Computed values

When O3-KCrS$_{2}$ is calculated with r²SCAN, the bulk over shear modulus is 1.56, the longitudinal sound speed is 6.00 km/s, the transverse sound speed is 3.53 km/s, the mean sound speed is 3.91 km/s, the Debye temperature is 426 K and the minimum lattice thermal conductivity is 0.97 W/(m K).
When CrNi$_{14}$Ge (chromium nickel germanide) (P4/mmm, No. 123) is calculated with r²SCAN, the density is 9.08 g/cm³.
When La$_{2}$AgAl$_{6}$Si$_{4}$ (lanthanum silver aluminum silicide) (R$\bar{3}$m, No. 166) is calculated with r²SCAN, the mean interband ε2 from 800 to 2500 nm is 18.
We ran r²SCAN on MgNi$_{6}$Ge$_{6}$ (magnesium nickel germanide) (P6/mmm, No. 191) and found that its elastic constant (C11) is 220 GPa, its elastic constant (C12) is 101 GPa, its elastic constant (C13) is 98.8 GPa, its elastic constant (C33) is 339 GPa and its elastic constant (C44) is 44.6 GPa.
We ran r2SCAN+rVV10 on defect chalcopyrite ZnIn$_{2}$Te$_{4}$ and found that its volume is 33.4 Å³/atom.
We ran r2SCAN+rVV10 on CrS$_{2}$ (chromium sulfide) (R3m, No. 160) and found that its gap slope with pressure is -26.9 meV/GPa, its calculated gap slope with log volume is 0.88 eV, its calculated least direct gap slope with log volume is -0.10 eV, its log moment slope with log volume is 1.11 and its hydrostatic bulk modulus is 32.6 GPa.
We ran r²SCAN on ScPd5Sn (P4/mmm) and found that its interband ε2 (0.5 eV) is 8.8, its interband ε2 (0.75 eV) is 20, its interband ε2 (1 eV) is 18, its interband ε2 (1.25 eV) is 19, its interband ε2 (1.5 eV) is 32 and its interband ε2 (2 eV) is 31.
When (HCl)$_{2}$(Cl$_{2}$) (Cm, No. 8) is calculated with HSE06, the calculated band gap is 4.18 eV.